Computed values

Task: estimate the HSE06 result for a nearest-neighbor Ge_Ga–Ca_Ga pair in monoclinic gallium sesquioxide (charge +1, spin 1/2, on the Ga site with 4 O at a mean 1.84 Å and the Ga site with 6 O at a mean 2.00 Å, about C1 symmetry, nucleus: O with 3 Ga at 1.84 to 1.96 Å, 2.81 Å from the atom with the most spin).
Answer: Np↑ − Np↓ in the atom's PAW sphere 0.049 electrons

Task: estimate the BEEF-vdW on rev-vdW-DF2 geometries result for an ordered monolayer of the sulfonic acid C10H5F17O3S (R-SO3H → RSO3* + H*, R = 1H,1H,2H,2H-perfluorodecyl, H* on a surface anion) on bare monoclinic ZrO2(001) (remark: not checked against measurements; the surface may rebuild to a lower form; a small difference, which magnifies errors; at one density or more, includes a rearrangement of the surface).
Answer: reaction energy ΔEr per molecule inserted into the monolayer (from 1.86 to 2.48 molecules/nm², negative if downhill) -2.8 eV and reaction energy ΔEr per molecule inserted into the monolayer (from 2.48 to 3.73 molecules/nm², negative if downhill) -2.8 eV

Task: estimate the r²SCAN+rVV10 result for an antipolar o-Hf0.5Zr0.5O2 (010) film (Pbca, freestanding, 6 cation layers thick) (indexed on a 10.0 × 5.2 × 5.1 Å cell, Hf and Zr in alternate planes, at +3% biaxial strain, bare) (remark: not checked against measurements; it may have no barrier to the lower form; only metastable).
Answer: mean cation–O bond length for 4-coordinate O on the higher-vacuum-level side 2.21 Å and mean Bader charge on O atoms coordinated to 4 cations on the higher-vacuum-level face -1.37 e

Q: What does LDA give for nitrogen-doped polar orthorhombic Hf0.5Zr0.5O2 (space group Pca2_1), N on 3.12% of anion sites, compensating V_O on 1.56% of O sites ((111) film at +2% biaxial strain, one quasi-random Hf16Zr16O61N2 cell, single domain, axis 1 the long one and 3 along the polarization as counted from fluorite) (remark: not checked against measurements)?
A: The C11 is 355 GPa, the C22 is 383 GPa, the C33 is 387 GPa, the C23 is 126 GPa, the C13 is 107 GPa and the C12 is 134 GPa.

Q: What does HSE06 give for a single oxygen vacancy with an added NH unit near the amorphous HfO2/amorphous InGa3Zn2O8 heterointerface (0.2 Å into the amorphous HfO2 from interface 1) (remark: one site in one model; the passivant doesn't stay bonded at the defect; this method missed its lab check)?
A: The isotropic HFCC (14N) of the atom with the largest spin population, charge state +5 is 19.7 MHz.

Task: estimate the r²SCAN+rVV10 result for the reaction Ni(py)* + 2 F* → Ni vacancy + NiF2(py)(g) (py = pyridine) at a top Ni atom (originally bonded to 5 F) on (110)-oriented NiF2 surface (1.20 nm² cell) (remark: not checked against measurements).
Answer: ΔE_des of the etch product 6.11 eV

Task: estimate the LDA result for wurtzite ZnO doped with Zr (4.17% of cation sites), charge-compensated by cation vacancies (4.17% of cation sites) (stress-free, one quasi-random Zn44Zr2O48 cell, lowest unconstrained path found for polarization reversal in 48 formula units) (remark: not checked against measurements).
Answer: ferroelectric switching energy barrier 67.8 meV per formula unit

Q: What does transition-state theory on RPBE//r²SCAN+rVV10 give for the etch step CF4(g) → CF3 (on 1 O and 1 Sr) + F (on 4 Sr and 1 Ti), with the surface's Ti-O, Sr-O and Sr-O parted (CF4 breaking its C-F bond) on SrO termination of the clean tetragonal SrTiO3(001) surface (1.21 nm² cell) (remark: not checked against measurements)?
A: The log10 r (r in s⁻¹ per free site) from the gas phase at 1 Torr, 25 °C is -29.4, the log10 r (r in s⁻¹ per free site) from the gas phase at 1 Torr, 250 °C is -15.8 and the log10 r (r in s⁻¹ per free site) from the gas phase at 1 Torr, 600 °C is -8.2.

Task: estimate the LDA result for a parallel bilayer of Bi2Se3 sliding from AbCaB CaBcA to AbCaB AbCaB stacking (sites lettered from the bottom, anions in capitals) (remark: not checked against measurements).
Answer: lattice constant (fixed at the monolayer value) 4.077 Å, sliding barrier (out of AbCaB CaBcA stacking) 72.52 meV per unit cell, sliding barrier per area (out of AbCaB CaBcA stacking) 5.038 meV/Å², sliding barrier (out of AbCaB AbCaB stacking) 8.00 meV per unit cell and peak interlayer shear stress (out of AbCaB CaBcA stacking) 937 MPa

Q: What does r²SCAN ΔSCF give for an added O atom (bonded to 4 Ta at 2.02 to 2.12 Å; 3.4 Å into the electrode from the electrode's outer plane) at interstitial O (3.4 Å into the electrode from the electrode's outer plane) in a stack of monoclinic HfO2(001) sandwiched between TaN(001) electrodes (remark: atoms' shifts narrowly missed their lab check; one small model of the interface; the stack has a lower, rebuilt form; includes a wider rearrangement of the stack; the shift's zero is unsure by a few tenths of an eV; includes this model's interface dipole)?
A: The O 1s XPS chemical shift relative to the average binding energy 3–5.5 Å from the metal electrode in defect-free monoclinic HfO2(001) is -0.36 eV.

Task: estimate the optB88-vdW//rev-vdW-DF2 result for adsorbed SiBr2I2 on Si-terminated Mo5Si3(110) (remark: the same calculation in rev-vdW-DF2 missed its lab check on binding energies).
Answer: adsorption free energy in the harmonic approximation at 200 °C and 10 Pa -1.04 eV, adsorption free energy in the harmonic approximation at 300 °C and 10 Pa -0.76 eV and adsorption free energy in the harmonic approximation at 400 °C and 10 Pa -0.48 eV

Q: What does HSE06 ΔSCF on r²SCAN+rVV10 geometries give for a surface Hf atom (bonded to 6 O, and to Cl of the adsorbate; 1.5 Å below the adsorbate-free surface's top heavy atom; one of 2 alike) beside reacted WCl6 (split into Cl5W (on Hf and O) and Cl (on Hf)) on hydroxylated m-HfO2(-111) slab with 2.3 singly coordinated and 2.3 bridge-bonded OH groups per nm² of surface (coverage 0.76 per nm²) (remark: its lab check passed, but had no case like this; other products may be lower; less sure for a transition metal in a compound)?
A: The ΔEB(Hf 4f7/2) relative to the substrate line is 0.07 eV.

Q: What does HSE06 give for a nearest-neighbor Ge_La–F_O pair in A-type lanthanum sesquioxide (charge -1, spin 1/2, on the O site with 4 La at a mean 2.39 Å, about C1 symmetry, nucleus: F with 3 La at 2.45 to 2.50 Å and 2 O at 2.79 to 2.80 Å, part of the defect, 3.21 Å from the atom with the most spin) (remark: this charge is never the stable one; in a test radical the isotropic part was over 25% off the all-electron value)?
A: The principal value of A(¹⁹F) with the smallest magnitude is 10.0 MHz, the principal fluorine-19 hyperfine coupling of intermediate magnitude is 10.5 MHz, the principal fluorine-19 hyperfine coupling of greatest magnitude is 21.8 MHz and the core-polarisation correction to a_iso(¹⁹F) is -1.57 MHz.

Task: estimate the PBEsol ΔSCF on r²SCAN+rVV10 geometries result for an O atom (in a molecule with no bond to the surface; bonded to H and C; accepting an H bond from N, donating an H bond to N) of intact adsorbed tBuCOOH on β-Si3N4 (0001) with surface densities of 6.0 nm⁻² for NH2 and 6.0 nm⁻² for NH (coverage 0.67 per nm²) (remark: not checked against measurements).
Answer: core-level O 1s binding-energy shift (relative to O bonded to H and C in gaseous tBuCOOH) -3.21 eV

Task: estimate the r²SCAN ΔSCF on HSE06+D3(BJ) geometries result for an S atom (bonded to 3 Mo at 2.35 to 2.36 Å; 3.2 Å from the defect's centre; 1.5 Å into the monolayer MoS2 from the other interface) at an S vacancy (charge 0; 1.5 Å into the monolayer MoS2 from the interface) in a stack of amorphous HfO2 film on a monolayer of MoS2 (remark: atoms' shifts narrowly missed their lab check; one small model of the interface).
Answer: S 2p core-level binding-energy shift relative to the mean line inside the defect-free monolayer MoS2 -0.14 eV

Task: estimate the RPBE ΔSCF on r²SCAN+rVV10 geometries result for a C atom (bonded to H and C, and to 3 Mo of the surface; one of 2 alike) of intact adsorbed C2H2 on clean Mo(110) (coverage 0.89 per nm²) (remark: not checked against measurements).
Answer: C 1s CLS (ref. C bonded to H and C in gaseous C2H2, work function of the adsorbate-free surface added) -3.23 eV

Task: estimate the r2SCAN result for a Ga atom (bonded to 5 O; 3.36 Å from the defect) at interstitial H (charge -1; as H on metal; nearest metals In at 1.8 Å, In at 1.9 Å, Ga at 2.9 Å, Ga at 3.0 Å and Ga at 3.1 Å) in a-In–Ga–Zn–O with cation ratio In:Ga:Zn = 3:2:1 (remark: not checked against measurements; a learned potential made the glass; usually not the lowest form at this charge; includes a lasting rearrangement of the glass; without the cell's charged background, about 0.2 eV higher per unit of positive charge; with the core hole its sign may differ).
Answer: initial-state Ga 1s core-level binding energy shift relative to the Ga average in the defect-free film 0.07 eV and Ga 1s BE shift (initial state only, same atom, defective minus pristine) 0.09 eV

Task: estimate the HSE06 result for a nearest-neighbor N_O–N_O pair in anatase (titanium(IV) oxide) (charge +1, spin 1/2, about Cs symmetry, nucleus: Ti with 5 O at 1.93 to 2.01 Å and 1 N at 2.05 Å, 2.05 Å from the atom with the most spin) (remark: hardly checked against measurements for such a metal; this charge is never the stable one; much of the isotropic part may be the PAW potential's error; the orbital term is left out, and may be large).
Answer: ⁴⁷Ti principal hyperfine coupling constant (smallest in magnitude) 6.65 MHz, principal value of A(⁴⁷Ti) with the second-largest magnitude 7.59 MHz, principal titanium-47 hyperfine parameter of greatest magnitude 14.9 MHz and core-polarization contribution to the ⁴⁷Ti isotropic hyperfine coupling 8.34 MHz

Task: estimate the r2SCAN result for interstitial O in amorphous In-Ga-Zn oxide (In:Ga:Zn = 2:1:3) (mean over sites) (remark: a learned potential made the glass; not checked against measurements; it may sooner change its charge at some sites; a lower hop is often missed; the sites that gave a value needn't be typical).
Answer: lowest single-hop barrier (charge -2, the spare oxide ion moves on) 0.95 eV

Task: estimate the rev-vdW-DF2 result for AlH3(N(CH3)3) adsorbed on Al-terminated γ-TiAl(110) precovered with 3.7 CH3CH(CH3)O per nm² (1.37 nm² cell) (remark: the layer rearranges into a higher form than its reference, and a lower one may exist; it may split as it lands; the search may have missed a lower arrangement of the layer).
Answer: shortest bond from adsorbate Al to surface Al 2.64 Å, shortest Al-Ti distance (adsorbate Al, surface Ti) 2.90 Å, shortest H-Al distance (adsorbate H, surface Al) 1.76 Å, Al–N bond length in the adsorbate 2.29 Å, C–N bond length in the adsorbate 1.47 Å and d_max(Al-H) within the adsorbate 1.78 Å

Q: What does r2SCAN give for a nearest-neighbor Si_Ge–B_Ge pair in diamond-cubic germanium (at the measured lattice, charge -1, C3v symmetry, local vibrational mode: the highest of 4, mainly a stretch of Si-B)?
A: The mode frequency (harmonic) is 584 1/cm, the harmonic vibrational frequency (64-site supercell, single k-point) is 597 1/cm, the harmonic LVM frequency ω with ³⁰Si instead of ²⁸Si as the defect Si atom is 581 1/cm and the harmonic vibrational frequency with the defect's ¹¹B replaced by ¹⁰B is 608 1/cm.

Task: estimate the r²SCAN on HSE06 geometries result for Li on Zn's site next to Zn on Ga's site in InGaZnO4 (space group P2/m) (Ga and Zn ordered in rows, charge -1, spin 1/2, about C1 symmetry, nucleus: O with 2 Ga at 1.85 to 1.90 Å and 1 Zn at 1.99 Å, 2.83 Å from the atom with the most spin) (remark: in a test radical the isotropic part was over 25% off the all-electron value).
Answer: isotropic hyperfine parameter a for ¹⁷O -5.59 MHz and anisotropic part b of the ¹⁷O hyperfine interaction (A∥ = a_iso + 2b) -6.70 MHz

Q: What does LAK on r²SCAN geometries give for a Zn atom (bonded to 5 O; to 4 O without the defect; 3.79 Å from the defect) at an O vacancy with one H 2.7 Å away (charge -1; as H on metal; the missing O was bonded to 1 In, 1 Ga and 1 Zn; the metals nearest to the vacant site are Zn at 1.8 Å, In at 1.8 Å, In at 2.8 Å, In at 2.9 Å and Ga at 3.1 Å) in a-In–Ga–Zn–O with cation ratio In:Ga:Zn = 4:2:3 (remark: such values missed their lab check; a learned potential made the glass; metals trap two of the electrons, and in HSE06 such forms are almost never as stable as charge +1)?
A: The ⁶⁷Zn NMR quadrupolar coupling parameter C_Q is 14.4 MHz.

Task: estimate the ωB97M-V//r²SCAN+rVV10 result for CoCp2 adsorbed on bare MgO(100) (coverage 0.71 per nm², intact) (remark: not checked against measurements).
Answer: adsorption energy (negative if bound) -0.60 eV